First-principles data

Compound  Symmetry  Case  Theory  Remark  Result
α-quartz SiO2  -  defect pair of a boron atom occupying a silicon lattice site and a boron atom occupying a silicon lattice site  HSE  the host may rearrange around B_Si–B_Si(0)  E(−1/0) - E_VBM 3.23 eV; E_CBM - E(−1/0) 4.55 eV
monoclinic YSc5N6  C2/m  native yttrium interstitial  r2SCAN with HSE06 band edges  further charges may be stable  E(+2/+3) - E_VBM 0.95 eV; E_CBM - E(+2/+3) 0.01 eV; E(+1/+2) - E_VBM 0.95 eV; E_CBM - E(+1/+2) 0.00 eV; E(0/+1) - E_VBM 0.95 eV; E_CBM - E(0/+1) 0.00 eV
rhombohedral Zn2TeSe  R3m  lithium atom occupying a zinc lattice site, position 3a, x/a = 0, y/b = 0, z/c = 0.49  r2SCAN+rVV10 with HSE06 band edges  -  E(−1/0) - E_VBM 0.06 eV; E_CBM - E(−1/0) 1.48 eV
alpha-Al2O3  -  defect pair of a native oxygen interstitial and a gallium atom occupying an aluminum lattice site  PBE0  some electrons of Ga_Al–O_i(-4) may be the host's own; Ga_Al–O_i(-4) may not be converged  E(−4/−2) - E_VBM 7.96 eV
ZB InAs  -  interstitial iron  r2SCAN+rVV10 with HSE06 band edges  further charges may be stable  E(+1/+2) - E_VBM 0.41 eV; E_CBM - E(+1/+2) 0.02 eV
HfZrO4  Pc  La on Zr's site next to N on O's site, an ordered alloy  HSE  La_Zr–N_O(+4) has rearranged away from the named sites; La_Zr–N_O(+4) may not be converged  E(+2/+4) - E_VBM 1.29 eV; E_CBM - E(+2/+4) 4.29 eV
orthorhombic CdSiAsP  I212121  vacant phosphorus site  r2SCAN with HSE06 band edges  further charges may be stable  E(−2/−1) - E_VBM 1.58 eV; E_CBM - E(−2/−1) 0.26 eV
monoclinic Ag2Ga2TeS3  C2  cobalt atom occupying a gallium lattice site  r2SCAN with HSE06 band edges  -  E(−1/0) - E_VBM 0.78 eV; E_CBM - E(−1/0) 1.14 eV
cubic Mg3HgTe4  P-43m  vacant magnesium site  r2SCAN+rVV10 with HSE06 band edges  further charges may be stable  E(0/+2) - E_VBM 0.41 eV; E_CBM - E(0/+2) 1.57 eV; E(−2/−1) - E_VBM 1.08 eV; E_CBM - E(−2/−1) 0.91 eV
trigonal LiCaYBr6  P-31c  vacant bromine site  DD-RSH-CAM  -  E(0/+1) - E_VBM 5.24 eV; E_CBM - E(0/+1) 1.54 eV; E(−1/0) - E_VBM 5.75 eV; E_CBM - E(−1/0) 1.02 eV
cubic CdZn7Se8  F-43m  native zinc interstitial  r2SCAN with HSE06 band edges  further charges may be stable  E(0/+2) - E_VBM 2.11 eV; E_CBM - E(0/+2) 0.10 eV
cubic Ru2HfSi  Fm-3m  phosphorus atom occupying a silicon lattice site  HSE  -  E(0/+1) - E_VBM 0.84 eV; E_CBM - E(0/+1) 0.00 eV
triclinic YCuW2O8  P-1  cobalt atom occupying a copper lattice site  HSE  further charges may be stable  E(0/+1) - E_VBM 1.81 eV; E_CBM - E(0/+1) 0.55 eV
Ba3ZnPtO6  R-3c  N on O's site  r2SCAN with HSE06 band edges  -  E(−1/0) - E_VBM 1.88 eV; E_CBM - E(−1/0) 2.43 eV
LiSbF6  R-3  W on Sb's site  HSE  -  E(0/+1) - E_VBM 4.91 eV; E_CBM - E(0/+1) 2.86 eV
trigonal CsNO2  P3121  interstitial hydrogen  HSE  -  E(0/+1) - E_VBM 2.24 eV; E_CBM - E(0/+1) 2.05 eV; E(−1/0) - E_VBM 3.73 eV; E_CBM - E(−1/0) 0.57 eV
hexagonal Tb3CuSiSe7  P63  vacant copper site  r2SCAN with HSE06 band edges  further charges may be stable; 4f levels left out  E(−1/0) - E_VBM 0.25 eV; E_CBM - E(−1/0) 2.10 eV
orthorhombic Dy2OS2  Pnma  interstitial hydrogen  DD-RSH-CAM  4f levels left out  E(−1/+1) - E_VBM 2.48 eV; E_CBM - E(−1/+1) 1.12 eV
α-quartz GeO2  -  defect pair of a vacant germanium site and a fluorine atom occupying an oxygen lattice site  HSE  F_O–v_Ge can rearrange into a lower defect  E(−1/0) - E_VBM 3.01 eV; E_CBM - E(−1/0) 2.46 eV
rutile SnO2  P42/mnm  nickel atom occupying a tin lattice site  HSE  -  E(−2/−1) - E_VBM 1.91 eV; E_CBM - E(−2/−1) 0.93 eV
orthorhombic Ca3VN3  Cmcm  sulfur atom occupying a nitrogen lattice site, 8g site at (0.19, 0.62, 0.25)  HSE  -  E(0/+1) - E_VBM 1.01 eV; E_CBM - E(0/+1) 0.88 eV
rhombohedral Ti3W(PO4)6  R3  chlorine atom occupying an oxygen lattice site, 9b site (0.18, 0.72, 0.83)  r2SCAN with HSE06 band edges  further charges may be stable  E(0/+1) - E_VBM 2.90 eV; E_CBM - E(0/+1) 1.04 eV
beta-Si3N4  P63/m  O on N's site next to O on N's site  r²SCAN  -  E(0/+2) - E_VBM 2.46 eV
monoclinic HfO2  P21/c  interstitial Pd  DD-RSH-CAM  -  E(+3/+4) - E_VBM 0.46 eV; E_CBM - E(+3/+4) 6.41 eV; E(+2/+3) - E_VBM 0.74 eV; E_CBM - E(+2/+3) 6.12 eV; E(+1/+2) - E_VBM 3.53 eV; E_CBM - E(+1/+2) 3.34 eV
triclinic RuP3  P-1  vacant ruthenium site, Wyckoff 2i, at 0.27 0.07 0.63 in direct coordinates  r2SCAN with HSE06 band edges  further charges may be stable  E(−2/−1) - E_VBM 1.53 eV; E_CBM - E(−2/−1) 0.40 eV
cubic ZrW2O8  P213  manganese atom occupying a zirconium lattice site  r2SCAN with HSE06 band edges  further charges may be stable  E(0/+1) - E_VBM 0.98 eV; E_CBM - E(0/+1) 4.20 eV; E(−1/0) - E_VBM 2.82 eV; E_CBM - E(−1/0) 2.36 eV; E(−2/−1) - E_VBM 3.52 eV; E_CBM - E(−2/−1) 1.67 eV
orthorhombic NaCuZrS3  Cmcm  fluorine atom occupying a sulfur lattice site, at (0, 0.37, 0.56), Wyckoff 8f  HSE  further charges may be stable  E(0/+1) - E_VBM 1.39 eV; E_CBM - E(0/+1) 0.01 eV
orthorhombic TiSn3O8  Immm  aluminum atom occupying a tin lattice site, 2b site (0, 0.5, 0.5)  HSE  -  E(0/+1) - E_VBM 0.39 eV; E_CBM - E(0/+1) 3.39 eV; E(−1/0) - E_VBM 0.62 eV; E_CBM - E(−1/0) 3.16 eV
In2S3  I41/amd  F on S's site, site 16h at 0 0.01 0.08  DD-RSH-CAM  further charges may be stable  E(0/+1) - E_VBM 2.23 eV; E_CBM - E(0/+1) 0.02 eV
BaAg2SnSe4  I222  Ag vacancy  r2SCAN+rVV10 with HSE06 band edges  -  E(−1/0) - E_VBM 0.03 eV; E_CBM - E(−1/0) 0.83 eV
orthorhombic BaSiN2  Cmce  carbon atom occupying a nitrogen lattice site, reduced coordinates (0.25, 0.4, 0.25), position 8e  HSE  -  E(0/+1) - E_VBM 0.48 eV; E_CBM - E(0/+1) 3.65 eV; E(−1/0) - E_VBM 1.42 eV; E_CBM - E(−1/0) 2.70 eV
CuGePS  R3m  N on S's site  r2SCAN with HSE06 band edges  -  E(−1/0) - E_VBM 0.05 eV; E_CBM - E(−1/0) 0.59 eV